DFT results

When a single Cu adatom at a close-packed Cu(100) step with Ni occupying half of the edge sites in alternation is calculated with transition-state theory on PBEsol with r2SCAN+rVV10's prefactor (remark: the same calculation in r2SCAN+rVV10 missed its lab check on barriers; the added element's arrangement is assumed), the jump rate per path parallel to the step at its foot, 25 °C is 780000 s⁻¹, the jump rate per path parallel to the step at its foot, 100 °C is 1.7e+07 s⁻¹, the jump rate per path parallel to the step at its foot, 250 °C is 5.9e+08 s⁻¹ and the jump rate per path parallel to the step at its foot, 400 °C is 4.1e+09 s⁻¹.

When an O atom (bonded to 2 Ga and 2 Zn at 1.85 to 2.13 Å) in amorphous InGaZnO4 (cooled at 3 K/ps) (defect-free, quenched sample 5) is calculated with LAK on r2SCAN geometries (remark: such values missed their lab check; a learned potential made the glass), the ¹⁷O C_Q is -3.23 MHz.

When an iodine atom occupying a germanium lattice site in zinc-blende Ge0.5Si0.5 (F-43m) is calculated with r²SCAN, the nearest-neighbour distance dNN of I (neighbour: Si), charge 0 is 2.69 Å and the displacement of I from the lattice site in charge state 0 is 0.14 Å.

When the precursor complex in the gas-phase ligand metathesis of SiH2I2 with Al(C2H5)3 giving SiHI2CH2CH3 and AlH(C2H5)2 (calculated as a singlet) is calculated with r2SCAN-D4//ωB97X-D3(BJ) (remark: not checked against measurements), the enthalpy minus the summed enthalpies of the isolated reactants, all at 298 K is -24.0 kJ mol⁻¹.